r2SCAN run on Fe6RhPt (P4/mmm) finished: mean Bader basin volume V_Bader of Fe = 11.2 Å3, mean Bader basin volume V_Bader of Rh = 16.5 Å3, mean Bader basin volume V_Bader of Pt = 18.6 Å3
r2SCAN run on CoNi8Rh4 (C2/m, monoclinic) finished: Co–Rh nearest-neighbor distance = 2.51 Å, minimum Ni–Ni interatomic distance = 2.51 Å, Ni–Rh nearest-neighbor distance = 2.52 Å
r2SCAN run on Tl6OsF12 (P-1, triclinic) finished: calculated minimum direct energy gap = 0.91 eV, calculated E_gap with SO coupling = 0.69 eV
r2SCAN run on DyMnGa (P-62m, hexagonal) finished: enthalpy of formation = -0.52 eV/atom
r2SCAN run on η-Ti4Ni2N finished: reflectance at 450 nm = 56 %, reflectance at 550 nm = 46 %, reflectance at 633 nm = 46 %, reflectance at 650 nm = 47 %
r2SCAN run on Ta2Nb5Cr (Pbam, orthorhombic) finished: V/N = 17.6 Å³/atom
r2SCAN run on CaZr2F11 (Ibam, orthorhombic) finished: mean Bader basin volume V_Bader of Ca = 11.5 Å3, mean Bader basin volume V_Bader of Zr = 9.7 Å3, mean Bader basin volume V_Bader of F = 15.1 Å3
r2SCAN run on Y4Rh2InGe4 (C2/m, monoclinic) finished: per-atom electron population of the occupied Y(4d) states = 2.1, centroid of the occupied Y 4d PDOS (EF = 0) = -2.43 eV, per-atom electron population of the occupied Rh(4d) states = 8.3, centroid of the occupied Rh 4d PDOS (EF = 0) = -2.79 eV, per-atom electron population of the occupied In(5s) states = 1.1, centroid of the occupied In 5s PDOS (EF = 0) = -6.00 eV